Calculated properties

Q: What does transition-state theory on rev-vdW-DF2//r²SCAN+rVV10 (no better than guessing on published processes) give for the initial uptake of bis(ethylcyclopentadienyl)ruthenium after the inhibitor butylphosphonic acid (100 Pa; a layer with a one-molecule gap in each cell wherever it stays, which leaves SiOCH with none) on bare Mo(110) surface versus a methylated amorphous SiO2 surface used to model SiOCH, with 2.8 Si-CH3 and 1.4 OH per nm² (10 Pa precursor partial pressure) (remark: this method missed its lab check on sticking probabilities; first steps on ideal surfaces, not a film's selectivity; one patch of a glass that a learned potential made; the slab may have a lower form; this approach missed its lab check on selectivity; uptake on Mo(110) may be too low; uptake on SiOCH may be too high)?
A: The log10 of the uptake rate on Mo(110) over that on SiOCH (250 °C) is -24.2.